According to harmonic transition-state theory on optB88-vdW//rev-vdW-DF2, the reaction Ru(C6H6)(chd)* → Ru(cyclo[CH2CHCHCHCHCH])(C6H6)* + H* on Ru(10-15) precovered with 5.9 CO per nm² (1.69 nm² cell, chd: 1,3-cyclohexadiene) (remark: the same calculation in rev-vdW-DF2 missed its lab check on clean surfaces' barriers; any barrier to entering the layer is left out; may be too fast, as any rise to the separated fragments isn't counted) has a log10 of the reaction probability per collision from the gas (300 °C, if the layer doesn't block it) of 0.0. According to r²SCAN-D4//ωB97X-D3(BJ), the product complex of the gas-phase abstraction SiH3N(CH3)2 + O → SiH3N(CH2)(CH3) + OH (triplet) (remark: not checked against measurements) has an enthalpy at 298 K relative to the separated reactants of -91.2 kJ/mol. According to LC-ωPBE-D3(BJ)/SMD//B3LYP-D4, aqueous Sn-O scission with H3PO4 as the etching species (Sn(OH)3-OSn(OH)3 cluster for SnO2) (4 additional explicit water molecules, 1 M etchant, pathway in which the metal first binds the incoming group) (remark: this method missed its lab check; no saddle was found, so a constrained structure stands in for it; includes the metal's uptake of water; the metal may hold too few waters; forms with a further bridge, which can be much lower, were left out) has a Gibbs energy of the second transition state relative to the separated reactants (Sn-O breaks, 25 °C) of -82.4 kJ/mol. At the hybrid DFT (HSE06) level, a substitutional iron impurity at the lead site in orthorhombic lead zirconate (Pbam) (site 4g, CN = 4 (O), d_avg = 2.50 Å) (remark: less sure for a partly filled d or f shell; a charge may not be stable; the carriers may be the host's own; the host's gap is unsure; this method missed its lab check) shows a transition level above valence band (+3/+2) of 0.25 eV and a transition level below conduction band (+3/+2) of 3.67 eV. According to r²SCAN with semicore states, an In atom (bonded to 5 O at 2.02 to 2.20 Å) in amorphous In-Zn oxide (In:Zn = 1:1) (defect-free, quenched sample 6) (remark: such values missed their lab check, which had only other elements; a learned potential made the glass) has a quadrupole coupling C_Q of ¹¹⁵In of 349 MHz. According to HSE06 on r²SCAN geometries, an H atom (neighbours Ga at 1.56 Å (which has 3 O), Zn at 2.21 Å (3 O); nearest O at 2.59 and 2.72 Å) at interstitial H (charge -1; as H on metal; nearest metals Ga at 1.6 Å, Zn at 2.2 Å, Zn at 2.6 Å, Ga at 3.1 Å and Ga at 3.2 Å) in amorphous In-Ga-Zn oxide (In:Ga:Zn = 1:2:1) (remark: such values missed their lab check, which had only other elements; a learned potential made the glass; usually not the lowest form at this charge; includes a lasting rearrangement of the glass) has a quadrupole coupling C_Q of ²H of 0.073 MHz and a field-gradient asymmetry η of 0.17. At the PBEsol on r²SCAN+rVV10 geometries level, (0001)-oriented wurtzite Ga0.67Sc0.33N between short-circuited tantalum-terminated TaC(111) electrodes (8 cation layers, ordered alloy whose minority cations form zigzag chains, rocksalt TaC pseudomorphic to the film, single ferroelectric domain, abrupt junctions) (remark: not checked against measurements; a band edge may be pinned at the Fermi level) shows an out-of-plane electric field in the film (negative if it opposes the polarization) of -4.2 MV/cm. At the rev-vdW-DF2 level, the reaction Ti(CH3CH(CH3)O)4* → Ti(CH3CH(CH3)O)3(CH3C(CH3)O)* + H* on Si/Ti-terminated Ti5Si3(0001) (remark: the program warned about an electronic state) shows a C-H distance in the transition state (breaking bond) of 1.55 Å, a magnitude of the transition state's imaginary frequency (rigid slab) of 1013 cm-1, a net Bader charge on the adsorbate in the transition state of -1.09 e and a zero-point correction to the forward barrier of -0.23 eV. At the PBEsol on HSE06 geometries level, Ga on Mg's site next to Ti on Mg's site in MgO (Fm-3m) (charge 0, spin 1/2, about C2v symmetry, nucleus: Mg with 6 O at 2.01 to 2.12 Å, 5.0 Å from the atom with the most spin, mean of 2 alike) (remark: this charge is never the stable one; the isotropic part lacks core polarization) shows an isotropic ²⁵Mg hyperfine coupling a of 0.62 MHz and an axial ²⁵Mg hyperfine coupling b (A∥ = a + 2b) of -0.04 MHz. According to G0W0@ωB97X-D3(BJ)//ωB97X-D3(BJ), gaseous Ru(dmbd)(CO) (name: carbonyl(2,3-dimethylbutadiene)ruthenium) (remark: not checked against measurements) has a binding energy of occupied level 7 (counted from the highest, with levels of like energy grouped) of 12.5 eV, a binding energy of occupied level 8 (counted from the highest, with levels of like energy grouped) of 12.8 eV, a binding energy of occupied level 9 (counted from the highest, with levels of like energy grouped) of 13.2 eV, a binding energy of occupied level 10 (counted from the highest, with levels of like energy grouped) of 13.8 eV, a binding energy of occupied level 11 (counted from the highest, with levels of like energy grouped) of 14.4 eV and a binding energy of occupied level 12 (counted from the highest, with levels of like energy grouped) of 14.5 eV. At the r²SCAN+rVV10 level, an N atom (in C11H24N3Zr; bonded to 2 C and Zr; N-C 1.44 to 1.45 Å, N-Zr 2.11 Å) of reacted ZrCp(NMe2)3 (turned into C11H24N3Zr (with H from the slab, on O)) on hydroxylated anatase TiO2(001), with 4.7 terminal OH per nm² (coverage 0.78 per nm²) (remark: the real surface's full reconstruction is left out; other products may be lower) shows a height above the adsorbate-free surface's top heavy atom of 4.2 Å. At the r²SCAN + transition-state theory level, interstitial hydrogen in amorphous indium tin oxide (In:Sn = 5:1) (sample #6, 155 atoms) (remark: a learned potential made the glass; not checked against measurements) shows a ratio of the proton's diffusivity to the deuteron's (at 100 °C) of 2.5, a ratio of the proton's diffusivity to the deuteron's (at 200 °C) of 2.0, a ratio of the proton's diffusivity to the deuteron's (at 300 °C) of 1.7 and a ratio of the proton's diffusivity to the deuteron's (at 400 °C) of 1.5. At the HSE06 on r²SCAN geometries level, a Ga atom (bonded to 4 O; 2.86 Å from the defect) at interstitial H (charge -1; as H on metal; nearest metals Ga at 1.7 Å, Ga at 1.8 Å, Ga at 2.7 Å, Ga at 2.9 Å and Zn at 3.2 Å) in non-crystalline In–Ga–Zn oxide with [In]:[Ga]:[Zn] = 1:4:1 (remark: such values missed their lab check; a learned potential made the glass; usually not the lowest form at this charge; the sign means little, as η is near 1) shows a quadrupole coupling C_Q of ⁷¹Ga of -13.5 MHz. According to RPBE//rev-vdW-DF2, CH3O on Al/Ru-terminated RuAl(110) (remark: the same calculation in rev-vdW-DF2 missed its lab check) has a formation energy (against CH4(g), H2O(g) and H2(g)) of 0.98 eV. According to ωB97M-V/SMD//B3LYP-D4, Ge–O bond cleavage of the Ge(GeH3)(OH)2–OGeH3 cluster (native GeOx model) by HF in water (3 additional explicit H₂O, etchant at 1 mol L⁻¹, associative reaction path) (remark: this method missed its lab check) has an electronic energy of the reactant complex relative to the separated reactants of -41.9 kJ/mol, an electronic energy of the first transition state relative to the separated reactants (Ge-F forms) of -4.6 kJ/mol, an electronic energy of the first intermediate relative to the separated reactants (adduct) of -52.4 kJ/mol, an electronic energy of the second transition state relative to the separated reactants (2 H transfers) of -13.1 kJ/mol, an electronic energy of the second intermediate relative to the separated reactants (adduct) of -21.1 kJ/mol and an electronic energy of the third transition state relative to the separated reactants (H transfer) of -18.1 kJ/mol. At the optB86b-vdW on r²SCAN geometries level, Na migration by the vacancy mechanism in RhAl (Pm-3m) (on Rh's site, paired with a vacancy of Rh) (remark: not checked against measurements) shows a solute-vacancy binding energy (positive if they attract) of 0.13 eV. At the HSE06 on r²SCAN geometries level, an O atom (bonded to 3 In; to 4 In without the defect; 3.26 Å from the defect) at interstitial H (charge +1; as a hydroxyl; nearest metals In at 2.5 Å, Ga at 2.5 Å, Zn at 2.9 Å, In at 2.9 Å and In at 3.1 Å) in amorphous In-Ga-Zn oxide (In:Ga:Zn = 5:1:3) (remark: such values missed their lab check; a learned potential made the glass; includes a lasting rearrangement of the glass) shows a quadrupole coupling C_Q of ¹⁷O of 4.60 MHz. At the r²SCAN+rVV10 level, the reaction HF(g) → HF(surface, split or whole) on initially bare rutile SnO2(110), after adsorbing 0.8 HF per nm² (1.29 nm² cell) (remark: not checked against measurements; sensitive to the slab's thickness) shows a mean reaction energy (from zero up to this coverage) of -2.29 eV. At the r²SCAN+rVV10//rev-vdW-DF2 level, decomposition of Mo(CO)6* to Mo(CO)5* + CO* on t-MoSi2(112) with Si termination and a precoverage of 4.8 CH3/nm² (lateral cell area: 1.65 nm²) (remark: the same calculation in rev-vdW-DF2 missed its lab check on clean surfaces' barriers; the surface itself rearranges; the layer rearranges into a higher form than its reference, and a lower one may exist) shows an activation barrier from the adsorbed reactant of 3.01 eV and an energy of the transition state relative to the gas-phase reactant of 2.61 eV. At the PBEsol ΔSCF on HSE06 geometries level, a Hf atom (bonded to 6 O at 2.00 to 2.19 Å; 2.4 Å from the defect's centre; 3.4 Å into the orthorhombic Hf0.5Zr0.5O2 from the interface) at an O vacancy (charge +2; 4.5 Å into the orthorhombic Hf0.5Zr0.5O2 from the interface) in a stack of orthorhombic Hf0.5Zr0.5O2(100) slab supported on non-crystalline SiO2 (remark: atoms' shifts narrowly missed their lab check; one small model of the interface; the alloy is an ordered stand-in; the frozen core made Hf's shifts 21% too large in test molecules) shows a core-level Hf 4f binding-energy shift (relative to the same atom without the defect) of -0.01 eV, an initial-state part of the Hf 4f shift (relative to the same atom without the defect) of -0.04 eV and a final-state (screening) part of the Hf 4f shift (relative to the same atom without the defect) of 0.03 eV. At the rev-vdW-DF2 level, the band of the antisymmetric C-H stretch of CH3 bonded to Ga (4 modes per cell) at the reacting site after the step Hf-O-H* + GaMe3 → Hf-O-GaMe2* + CH4 (earlier: HfCl4 binds at O-H and loses Cl as HCl, then H2O replaces the grafted group's Cl with OH, releasing HCl (three times)) on α-cristobalite SiO2(101) with 4.9 single silanols per nm² (1.6 nm² cell) (remark: such values missed their lab check in r2SCAN+rVV10; the product may have lower forms) shows a harmonic wavenumber (intensity-weighted mean) of 3029 cm-1. According to HSE06 on r²SCAN geometries, an O atom (bonded to 2 In and 2 Zn; 2.81 Å from the defect) at an O vacancy holding one H (charge -1; as H on metal; the missing O was bonded to 2 In and 2 Zn; nearest metals Zn at 1.8 Å, In at 1.9 Å, In at 1.9 Å, Zn at 2.5 Å and Zn at 3.1 Å) in non-crystalline In–Ga–Zn oxide with [In]:[Ga]:[Zn] = 5:1:6 (remark: such values missed their lab check; a learned potential made the glass; the structure isn't a minimum in HSE06; metals trap two of the electrons, and in HSE06 such forms are almost never as stable as charge +1) has a quadrupole coupling C_Q of ¹⁷O of 1.86 MHz. According to binary-encounter-Bethe (BEB) theory on G0W0 levels//ωB97X-D3(BJ), gaseous InBrI (name: bromoiodoindium) (remark: this method missed its lab check) has a peak total electron-impact ionization cross section of 14.3 Å². According to r²SCAN+rVV10, a short-circuited Ru(0001)/Hf0.5Zr0.5O2(111)/Ru(0001) capacitor with a polar Pca2_1 film (6 cation planes thick, ordered alloy, hcp Ru strained to fit the film, abrupt single-domain model, polarization counted from cubic fluorite, with Ta in place of the metal of the electrode's first plane at its top interface, polarized away from the top interface, at the interface that the polarization points toward) (remark: not checked against measurements; an electrode reconstructed) has an areal density of contacts from the film's O to the electrode's Ru of 6.6 per nm², a shortest length of contacts from the film's O to the electrode's Ru of 2.04 Å, a mean length of contacts from the film's O to the electrode's Ru of 2.09 Å, an areal density of contacts from the film's Zr to the electrode's Ru of 17.7 per nm², a shortest length of contacts from the film's Zr to the electrode's Ru of 2.93 Å and a mean length of contacts from the film's Zr to the electrode's Ru of 3.38 Å.